Calculated properties

* orthorhombic SnWO5 (Pmn2_1), -1% (001) biaxial strain: PBE directionally averaged hole effective mass (harmonic mean) 2.238 m_0, strain energy E_s 2.758 meV atom⁻¹, mean in-plane stress σ_∥ (positive = tensile) -2.862 GPa
* orthorhombic Na2LiS3 (Amm2), +1% (001) biaxial strain: PBE directionally averaged hole effective mass (harmonic mean) 0.895 m_0
* tetragonal HfSnSi2O8 (I-4m2), uniaxially strained by -1% along [001]: PBEsol directionally averaged hole effective mass (harmonic mean) 2.233 m_0, strain energy E_s 1.311 meV atom⁻¹, uniaxial stress (tension positive) -3.794 GPa
* monoclinic AlIn2Ga3N6 (Cm), uniaxially strained by +1% along [100]: GLLB-SC directionally averaged hole effective mass (harmonic mean) 0.427 m_0
* Al2AsSb (P3m1): PBEsol (remark: doubtful: the gap is so narrow that the bands may be inverted) directionally averaged hole effective mass (harmonic mean) 0.221 m_0
* Al3B5N8 (Cm), -2% uniaxial strain along [100]: GLLB-SC directionally averaged hole effective mass (harmonic mean) 0.768 m_0
* monoclinic ScCu2InO4 (P2/m), uniaxially strained by -3% along [100]: PBEsol (remark: doubtful) directionally averaged hole effective mass (harmonic mean) 2.139 m_0
* rhombohedral CdZn4S5 (R3m), under biaxial strain of +2.4% in the (10-10) plane, other dimensions fixed: PBEsol directionally averaged hole effective mass (harmonic mean) 0.493 m_0, strain energy E_s 11.11 meV atom⁻¹, mean in-plane stress σ_∥ (positive = tensile) 3.753 GPa
* hexagonal GeSiO4 (P6_3), pressure: 12 GPa: PBE directionally averaged hole effective mass (harmonic mean) 1.925 m_0
* tetragonal Bi2ScAlO6 (P4/mmm), pressure: 16 GPa: TPSS (remark: doubtful) directionally averaged hole effective mass (harmonic mean) 1.272 m_0
* anatase (TiO2): RPBE directionally averaged hole effective mass (harmonic mean) 1.508 m_0; vs experiment: hole mass 0.8 m_e (anatase)
* olivine-type BeAl2O4, shear strain of +2.25% between the [001] and [100] directions: PBE directionally averaged hole effective mass (harmonic mean) 1.139 m_0, strain energy E_s 1.833 meV atom⁻¹, shearing stress (τ) 3.113 GPa
* trigonal Zn3S2Se (P3m1), pressure: 1.5 GPa: PBEsol directionally averaged hole effective mass (harmonic mean) 0.315 m_0
* monoclinic Ta3VO10 (Pm): PBEsol directionally averaged hole effective mass (harmonic mean) 2.146 m_0
* CsTlCl2 (P-3m1): PBE directionally averaged hole effective mass (harmonic mean) 2.109 m_0, Hill-averaged shear modulus G_H 6.06 GPa, Hill-averaged Young's modulus 16.01 GPa, single-crystal elastic constant C11 20.38 GPa, single-crystal elastic constant C12 11.67 GPa
* tetragonal TlInTe2 (I4/mcm), +1.5% shear strain between [100] and [001]: PBEsol directionally averaged hole effective mass (harmonic mean) 0.421 m_0